Computed values

With r2SCAN+rVV10//rev-vdW-DF2, we obtain for the reaction MoCp(CO)2(NO)* + O* → Mo(CO)2(NO)* + cyclo[CH(O)CHCHCHCH]* on Mo(110) (remark: the same calculation in rev-vdW-DF2 missed its lab check; the path may rise further; only an estimate, as no saddle converged) an E_act vs. separately adsorbed reactants of 5.23 eV.

With rev-vdW-DF2, we obtain for *CH3N(CH2)CH2C(CH2)O + *O → *CH2N(CH2)CH2C(CH2)O + *OH on Cu(111) (remark: this method missed its lab check) an E_act vs. separately adsorbed reactants of 0.66 eV.

Calculations on the NH3* + O* -> NH2* + OH* step on the Al-terminated RuAl(100) slab with rev-vdW-DF2 (remark: this method missed its lab check; a lower minimum lies just before the saddle; the top lies below the separated reactants or products) yield an E_act vs. separately adsorbed reactants of -0.23 eV.

With optB88-vdW//rev-vdW-DF2, we obtain for the reaction MoCl5* + Si* → MoCl4* + SiCl* on Si-terminated Mo5Si3(110) (remark: the same calculation in rev-vdW-DF2 missed its lab check; further bonds break past the saddle) an E_act vs. separately adsorbed reactants of 1.05 eV.

Calculations on the reaction Ru(Me-amd)2(CO)2* + O* → Ru(CH3NC(CH3)NCH2)(Me-amd)(CO)2* + OH* on Ru(10-15) (Me-amd: N,N'-dimethylacetamidinate) with RPBE//rev-vdW-DF2 yield an E_act vs. separately adsorbed reactants of 1.99 eV.

Calculations on *WHOCl3 + *H → *WOCl3 + *H2 on W(110) with r2SCAN+rVV10//rev-vdW-DF2 (remark: the same calculation in rev-vdW-DF2 missed its lab check; the barrier may be far too high, as the path may not begin at the reactant's lowest pose; only an estimate, as no saddle converged) yield an E_act vs. separately adsorbed reactants of 0.92 eV.

With optB88-vdW//rev-vdW-DF2, we obtain for the RhCl3 + AlI2 → AlClI2 + RhCl2 reaction with all species adsorbed on Al/Rh-terminated RhAl(110) (remark: the same calculation in rev-vdW-DF2 missed its lab check; a pose with a barely broken bond is lower; close to its periodic image, so may depend on the cell's size) an E_act vs. separately adsorbed reactants of 0.25 eV.

Calculations on the reaction Ni(Me-amd)* + H* → Ni* + HMe-amd* on Al/Ni-terminated NiAl(110) (HMe-amd: N,N'-dimethylacetamidine, Me-amd: N,N'-dimethylacetamidinate) with optB88-vdW//rev-vdW-DF2 (remark: the same calculation in rev-vdW-DF2 missed its lab check; the saddle is only one stage's, and another may be higher; DFT didn't follow the whole path) yield an E_act vs. separately adsorbed reactants of 1.13 eV.

With r2SCAN+rVV10//rev-vdW-DF2, we obtain for *CH2CH + *O → *C2H2 + *OH on Co(0001) (remark: the same calculation in rev-vdW-DF2 missed its lab check) an E_act vs. separately adsorbed reactants of 0.80 eV.

With r2SCAN+rVV10//rev-vdW-DF2, we obtain for MoO2(NH2)Cl2_ads + H_ads → MoO2(NH2)Cl_ads + HCl_ads on Mo2N(001) (β phase, Mo/N-terminated) (remark: the same calculation in rev-vdW-DF2 missed its lab check; close to its periodic image, so may depend on the cell's size; only an estimate, as no saddle converged) an E_act vs. separately adsorbed reactants of 1.79 eV.

Calculations on *C2H5 + *O → *CH3CH + *OH on Ni(111) with RPBE//rev-vdW-DF2 yield an E_act vs. separately adsorbed reactants of 1.21 eV.

Calculations on the elementary step TiI2* + H* → TiI* + HI* on N/Ti-terminated TiN(100) with RPBE//rev-vdW-DF2 (remark: the saddle is mainly another motion than the bond's breaking) yield an E_act vs. separately adsorbed reactants of 2.43 eV.